Computed values

compound, system, method, remark, core-level Ti 2p binding-energy shift (relative to the same atom without the defect) [eV]
orthorhombic Hf0.5Zr0.5O2 between TiN(111) electrodes, "Ti atom (bonded to 2 O at 1.97 to 2.16 Å, 2 N at 1.99 to 2.05 Å and 1 F at 2.22 Å; bonded to the added F; in the electrode's outer plane that the polarization points towards) at F on O's site (1.1 Å outside the electrode's outer plane that the polarization points towards) in a stack", LAK ΔSCF on r2SCAN geometries, atoms' shifts narrowly missed their lab check; one small model of the interface; includes a wider rearrangement of the stack; atoms move off their sites; the stack's own moments are left out, -0.38